Simulation summary

| Formula | Symmetry | System | Functional | Remark | Result |
|---|---|---|---|---|---|
| bilayer of a-HfO2 on top of a-SiO2 | - | Hf atom (bonded to 6 O at 1.94 to 2.19 Å; 0.2 Å into the amorphous HfO2 from the interface) in a stack | DFT-HSE06 | one small model of the interface | ground-state IAO charge of Hf 1.60 e |
| interstitial Cl in amorphous Ga-Zn oxide (Ga:Zn = 2:1) | - | at a site where it rests at charge -1 as a chloride ion, with Cl bonded to Zn at 2.32 Å, Zn at 2.73 Å, Fermi level at the conduction band minimum, against ½Cl2 | DFT-r2SCAN | a learned potential made the glass; not checked against measurements; one site in one model | E_f (q = -1) -1.56 eV |
| polar orthorhombic Hf0.5Zr0.5O2(001) thin film (space group Pca2_1) with silicon-terminated CoSi2(001) top and bottom electrodes shorted together | - | 12 cation planes thick, ordered alloy, fluorite-type CoSi2 strained to fit the film, abrupt single-domain model, polarization counted from cubic fluorite | PBEsol with a finer k-mesh on r²SCAN+rVV10 geometries | the same calculation in HSE06 missed its lab check; the electrode is strained by up to 5.1% | n-type Schottky barrier with polarisation pointing away from the interface 1.27 eV; n-type Schottky barrier with polarisation pointing towards the interface 1.27 eV; hole injection barrier at the electrode from which the polarization points away 2.75 eV; Schottky barrier for holes Φ_Bp (P toward the contact) 2.75 eV |
| amorphous InGaZnO4 (a-InGaZnO4) | - | O atom (bonded to 1 In, 1 Ga and 2 Zn at 1.97 to 2.12 Å), defect-free, quenched sample 7 | r²SCAN with semicore states | such values missed their lab check; a learned potential made the glass | ¹⁷O quadrupolar coupling constant C_Q 3.10 MHz |
| gaseous SiH2Me2 | - | name: dimethylsilane | r²SCAN-D4//ωB97X-D3(BJ) | not checked against measurements | vertical IP 10.80 eV; ionization energy (adiabatic) 9.78 eV |
| the 180° domain wall on (10-10) in wurtzite Al0.750Gd0.250N | - | the zigzag inversion boundary IDB*, one random arrangement of 216 sites | PBEsol on r²SCAN+rVV10 geometries | not checked against measurements | wall energy 111 mJ/m²; average Peierls-type barrier for one-step motion of a flat domain wall 395 mJ/m² |
| gas-phase dissociative electron attachment e⁻ + AlH3(OMe2) → AlH3⁻ + Me2O | - | - | B2GP-PLYP-D3(BJ)//ωB97X-D3(BJ) | not checked against measurements | thermochemical threshold at 0 K 0.70 eV |
| 0.25 ML O(fcc)/Ir(111)-(2×2) | - | Br atom (bonded to Ir of the surface; one of 2 alike) of reacted Br2 (split into 2 × Br (on Ir)), coverage 0.98 per nm² | RPBE ΔSCF on r²SCAN+rVV10 geometries | not checked against measurements; other products may be lower | ΔBE(Br 3d5/2) relative to Br-bonded Br in Br2 gas, after adding the adsorbate-free surface work function Φ -4.42 eV |
| gas-phase dissociation HfMeCl2 → HfMeCl + Cl | - | - | ωB97M-V//ωB97X-D3(BJ) | not checked against measurements | D_0 5.22 eV |
| F solute atom at the [1-10]-axis Σ11 symmetric tilt CSL boundary on the (113) plane of fcc Rh | - | most stable site, one solute atom per 0.84 nm² | DFT-r2SCAN | - | distance between the fluorine solute and its closest rhodium neighbor 2.10 angstrom; q_Bader of the F solute -0.68 e; Voronoi volume of the F solute 14.4 Å³ |
| ordered In0.125Al0.875N | Cm | substitutional Y on the Al site, an ordered alloy, on the 2a site with 4 N neighbours at a mean 1.91 Å | DD-RSH-CAM | a further charge may be stable | highest thermodynamically stable charge state 1 e; lowest thermodynamically stable charge state 0.00 e |
| gas-phase protolysis MoH2Cp2 + HI → MoHCp2I + H2 | - | - | transition-state theory with Eckart tunneling on ωB97M-V//ωB97X-D3(BJ) | this method missed its lab check on rates | high-pressure-limit log₁₀(reaction efficiency per collision) at 100 °C -13.9; high-pressure-limit log₁₀(reaction efficiency per collision) at 200 °C -11.7; high-pressure-limit log₁₀(reaction efficiency per collision) at 300 °C -10.2; high-pressure-limit log₁₀(reaction efficiency per collision) at 400 °C -9.2 |
| amorphous In-Ga-Zn-O (In:Ga:Zn = 5:1:3) | - | O atom (bonded to 3 In and 1 Zn; 3.83 Å from the defect) at interstitial H (charge +1; as a hydroxyl; nearest metals Zn at 2.3 Å, Zn at 2.6 Å, In at 2.6 Å, In at 2.6 Å and Ga at 2.8 Å) | LAK on r²SCAN geometries | such values missed their lab check; a learned potential made the glass | ¹⁷O quadrupolar coupling constant C_Q -2.13 MHz |
| GaN | P63mc | (10-10) surface, wurtzite structure, 19.3 Å slab, relaxed in the 1×1 cell, cut between atomic planes 1.84 Å apart, with Ga and N outermost on both sides | DFT-r2SCAN | may be a surface state | ionization energy from the highest occupied level 5.87 eV |
| reaction CH3C(CH3)N* + O* → CH3C(CH2)N* + OH* on the W(110) surface | - | - | r²SCAN+rVV10//rev-vdW-DF2 | not checked against measurements | surface reaction energy ΔE, each adsorbate in its own cell 0.51 eV |
| monoclinic HfO2 | P21/c | Br on O's site, on the O site with 3 Hf neighbours at a mean 2.08 Å, net spin 0 μB at charge +3 and 1 μB at charge +2 | DFT-HSE06 | it has rearranged away from the named sites; one charge is never the lowest (negative U) | mass-weighted atomic displacement between the relaxed +3 and +2 charge states 6.84 amu^½ Å; maximum atomic displacement between charge states +3 and +2 0.55 angstrom |
| amorphous SiO2 with 4.1 OH per nm² | - | reaction O-H* + TiI4 → O-TiI3* + HI, 1.45 nm² cell, gas at 10 Pa | transition-state theory on HSE06-D3(BJ)//r²SCAN+rVV10 | r2SCAN+rVV10 missed its lab check on sticking probabilities; a lower path may exist; one patch of a glass that a learned potential made; the slab has a lower form | lg(r_net / s⁻¹) per site, competing pathways excluded, T = 150 °C 4.0; lg(r_net / s⁻¹) per site, competing pathways excluded, T = 250 °C 3.8; lg(r_net / s⁻¹) per site, competing pathways excluded, T = 350 °C 3.1; lg(r_net / s⁻¹) per site, competing pathways excluded, T = 450 °C 2.4 |
| clean Ru(0001) | - | reaction [C6H6N]* + Hf(MeCp)2Me(OMe) → Me* + [C6H6N]Hf(MeCp)2(OMe)* (Hf(MeCp)2Me(OMe) = methoxo(methyl)bis(methylcyclopentadienyl)hafnium) at a full inhibitor layer of aniline (bound by aniline → C6H6N* + ½ H2; 1.9 per nm²), 1.57 nm² cell | r²SCAN+rVV10 | - | Bader net atomic charge of the reacting Ru at the saddle point 0.11 e; Bader net atomic charge of the reacting N at the saddle point -1.13 e; Bader net atomic charge of the reacting Hf at the saddle point 2.29 e; Bader net atomic charge of the reacting C at the saddle point -0.41 e |
| bare β-Mo2N(001) | - | - | r²SCAN ΔSCF on r²SCAN+rVV10 geometries | its lab check passed, but had no case like this; its calibration, in a metal, may not carry over | Mo 3d5/2 XPS peak position in the bulk (interior line, binding energy from the Fermi level, calibrated to one measured peak) 228.32 eV |
| N at the bcc Mo Σ17 (530)[001] symmetric tilt grain boundary | - | one solute atom per 0.87 nm² | DFT-r2SCAN | not checked against measurements | interstitial-solute surface segregation energy, bulk Mo reference, as-cleaved solute position (negative for favorable segregation) -2.60 eV |
| gas-phase dissociative electron attachment e⁻ + HfF(NMe2)2 → HfF(NMe2)⁻ + NMe2 | - | - | PBE0-D3(BJ)//ωB97X-D3(BJ) | not checked against measurements | thermochemical threshold at 0 K 3.42 eV |
| wurtzite AlN doped with 4.17% La on the cation sites | - | stress-free, one quasi-random Al46La2N48 cell, single domain | DFT-HSE06 | not checked against measurements | elastic constant C11 370 GPa; elastic constant C12 138 GPa; elastic constant C13 110 GPa; elastic constant C33 356 GPa; elastic constant C44 109 GPa |
| gas-phase ion-pair formation e⁻ + GeHMe2Cl → GeHMeCl⁺ + CH3⁻ + e⁻ | - | - | B2GP-PLYP-D3(BJ)//ωB97X-D3(BJ) | not checked against measurements | thermochemical threshold at 0 K 10.79 eV |
| O vacancy near the interface of HfO2/SiO2 on Si(001) | - | 0.3 Å into the Si from interface 1, the upper (001) face of Si against SiO2, total charge 0, reaction: Si-Si + NH3 → Si-NH2 + H-Si | RPBE | one path at one site in one model; not checked against measurements | E_IS relative to neutral site + NH3(g) -1.24 eV; energy at the top of the minimum-energy path relative to the unreacted neutral site and isolated NH3 2.58 eV; energy change from the isolated neutral site and gaseous NH3 to the final state 1.38 eV |
| (0001)-oriented AlN (uppermost Al sites ¾ NH2, ¼ NH3) with N-bound MoCl4 left by HCl elimination between MoCl5 and a surface N-H group | - | reaction MoCl4* + H2 → MoHCl3* + HCl, 1.00 nm² cell | optB88-vdW//r²SCAN+rVV10 | not checked against measurements; the polar slab has an unscreened field; the precursor's own reaction is doubtful | barrier height measured from the adsorbed state 1.29 eV; E_TS − E(separated reactants) 1.27 eV; ΔE_rxn (separated reactants → adsorbed products) 0.65 eV; reaction energy from the separated reactants to the separated products 1.13 eV; desorption energy of the gaseous by-product 0.48 eV |
| amorphous MoO3 slab with a surface OH density of 4.1 per nm², modeling the native oxide on molybdenum | - | reaction O-H* + MoO2Cl2 → O-MoO2Cl* + HCl at a full inhibitor layer of (dimethylamino)trimethylsilane (bound by SiMe3(NMe2) + H* → SiC3H9* + C2H7N; 2.7 per nm²), less one molecule per cell,, 1.46 nm² cell | ωB97M-V//r²SCAN+rVV10 | not checked against measurements; from a constrained structure, not a true saddle; one patch of a glass that a learned potential made | E_TS − E(separated reactants) -0.09 eV; barrier height measured from the adsorbed state 0.88 eV; ΔE_TS = E_TS(with inhibitor) − E_TS(without inhibitor), best site on each surface -0.41 eV |
| clean Cu(111) | - | reaction [CH3O3S]* + HfCl4 → Cl* + [CH3O3S]HfCl3* at a full inhibitor layer of methanesulfonic acid (bound by MeSO3H → CH3SO3* + ½ H2; 5.4 per nm²), 1.48 nm² cell | rev-vdW-DF2//r²SCAN+rVV10 | not checked against measurements; the reference layer relaxed to a lower form | E_TS − E(separated reactants) 0.44 eV; barrier height measured from the adsorbed state 1.35 eV; ΔE_rxn (separated reactants → adsorbed products) -1.39 eV |
| α-alumina | - | substitutional Mg on the Al site, charge +1, spin 1, about C1 symmetry, nucleus: O with 4 Al at 1.87 to 2.02 Å, 2.48 Å from the atom with the most spin | DFT-HSE06 | - | net p-electron spin within the atom's projector augmented-wave sphere 0.128 electrons |
| 4H-silicon carbide | - | substitutional Ga on the C site, 4H polytype, hexagonal (h) C site, charge +2, 3 unpaired electrons | DFT-PBEsol | its small supercell probably lowers the symmetry; from a small supercell, whose images affect the defect strongly | Ga–Si interatomic distance (4 closest Si neighbours) 2.24 angstrom; Ga–Si stretching force constant for the 4 nearest Si neighbors 11.0 eV/Å² |
| wurtzite zinc oxide | - | pair made of a H interstitial and substitutional S on the O site, charge +1, Cs symmetry, local vibrational mode: the highest of 4 found about its light atoms, mainly a stretch of O-H | HSE06 at r²SCAN's lattice | further local modes may be missing | harmonic vibrational frequency 3592 cm⁻¹ |
| Ca-substituted polar orthorhombic Hf0.5Zr0.5O2 with Ca on 3.12% of cation sites and 1.56% of the O sites vacant to compensate it | - | (111) film at -1% biaxial strain, one quasi-random Zr16Hf15CaO63 cell | r²SCAN+rVV10 | - | mean Bader net atomic charge on calcium 1.58 e; mean Bader net atomic charge on hafnium 2.73 e; mean Bader net atomic charge on zirconium 2.69 e; mean Bader net atomic charge on oxygen -1.36 e |
| EtOH adsorbed on diamond(100)-(2×1), with one H on each dimer atom | - | coverage 0.99 per nm², intact | RPBE-D3//r²SCAN+rVV10 | not checked against measurements | E_ads (negative for stable adsorption) -0.27 eV |